Calculated properties

We ran r2SCAN on the indium-fluorine pair (In_Ga–F_N) in wurtzite gallium nitride in P63mc (charge +2, Cs symmetry, atom: the defect's F, with 3 Ga and 1 In as neighbours) and found that its on-site force constant (stiffest axis, with all other atoms held) is 6.19 eV/Å², its on-site force constant (middle axis, with all other atoms held) is 3.92 eV/Å² and its on-site force constant (softest axis, with all other atoms held) is 3.59 eV/Å².
We ran r2SCAN on N on S's site next to N on S's site in 2H-MoS2 in P63/mmc (2H polytype, at the measured lattice, charge 0, D3h symmetry, atom: one of the defect's two N, with 1 N and 3 Mo as neighbours) (remark: the structure may be metastable in r2SCAN) and found that its on-site force constant (stiffest axis, with all other atoms held) is 21.1 eV/Å², its on-site force constant (middle axis, with all other atoms held) is 20.8 eV/Å² and its on-site force constant (softest axis, with all other atoms held) is 17.9 eV/Å².
We ran r2SCAN on the vacancy-nitrogen pair (V_B–N_B) in h-boron nitride in P63/mmc (at the measured lattice, charge +2, C2v symmetry, atom: the other of the defect's two N, with 1 N and 2 B as neighbours) (remark: the defect's name may not fit its relaxed structure) and found that its on-site force constant (stiffest axis, with all other atoms held) is 55.0 eV/Å², its on-site force constant (middle axis, with all other atoms held) is 48.3 eV/Å² and its on-site force constant (softest axis, with all other atoms held) is 9.06 eV/Å².
We ran r2SCAN on the aluminum self-interstitial (Al_i) in α-aluminum oxide in R-3c (charge -1, C1 symmetry, atom: the defect's Al, with 3 O and 2 Al as neighbours) (remark: the structure may be metastable in r2SCAN) and found that its on-site force constant (stiffest axis, with all other atoms held) is 27.9 eV/Å², its on-site force constant (middle axis, with all other atoms held) is 20.4 eV/Å² and its on-site force constant (softest axis, with all other atoms held) is 18.1 eV/Å².
We ran r2SCAN on the sulfur-magnesium pair (S_As–Mg_Ga) in cubic gallium arsenide (charge 0, C3v symmetry, atom: the defect's Mg, with 1 S and 3 As as neighbours) and found that its on-site force constant (stiffest axis, with all other atoms held) is 7.35 eV/Å², its on-site force constant (middle axis, with all other atoms held) is 7.35 eV/Å² and its on-site force constant (softest axis, with all other atoms held) is 6.60 eV/Å².
We ran r2SCAN on the hydrogen-nitrogen pair (H_i–N_O) in cuprite (copper(I) oxide) (charge 0, Cs symmetry, atom: the defect's N, with 1 H and 4 Cu as neighbours) (remark: the structure may be metastable in r2SCAN) and found that its on-site force constant (stiffest axis, with all other atoms held) is 40.0 eV/Å², its on-site force constant (middle axis, with all other atoms held) is 21.3 eV/Å² and its on-site force constant (softest axis, with all other atoms held) is 12.9 eV/Å².
When Al on Y's site next to Ca on Y's site in cubic Y2O3 in Ia-3 (charge -1, C1 symmetry, atom: the defect's Al, with 4 O as neighbours) is calculated with r2SCAN, the on-site force constant (stiffest axis, with all other atoms held) is 19.6 eV/Å², the on-site force constant (middle axis, with all other atoms held) is 16.9 eV/Å² and the on-site force constant (softest axis, with all other atoms held) is 16.0 eV/Å².
When the oxygen-magnesium pair (O_P–Mg_Ga) in 3C-gallium phosphide (charge -1, Cs symmetry, atom: the defect's O, with 2 Ga and 1 Mg as neighbours) is calculated with r2SCAN, the on-site force constant (stiffest axis, with all other atoms held) is 13.3 eV/Å², the on-site force constant (middle axis, with all other atoms held) is 12.0 eV/Å² and the on-site force constant (softest axis, with all other atoms held) is 2.84 eV/Å².
We ran r2SCAN on the lanthanum-carbon pair (La_Hf–C_O) in monoclinic hafnia in P21/c (charge -1, at a 4-fold site of O, C1 symmetry, atom: the defect's C, with 1 O, 3 Hf and 1 La as neighbours) and found that its on-site force constant (stiffest axis, with all other atoms held) is 31.7 eV/Å², its on-site force constant (middle axis, with all other atoms held) is 16.1 eV/Å² and its on-site force constant (softest axis, with all other atoms held) is 12.3 eV/Å².